Simulation summary

When zirconium nitride (Fm-3m) (fully relaxed (110)[001] shear deformation) is calculated with DFT-r2SCAN (remark: past the first instability in r2SCAN), the interatomic distance of the most elongated Zr-N neighbor pair at 35% applied shear strain is 2.380 Å, the interatomic distance of the most elongated Zr-N neighbor pair at 38.5% applied shear strain is 2.407 Å, the interatomic distance of the most elongated Zr-N neighbor pair at 42% applied shear strain is 2.440 Å and the interatomic distance of the most elongated Zr-N neighbor pair at 43.8% applied shear strain is 2.459 Å.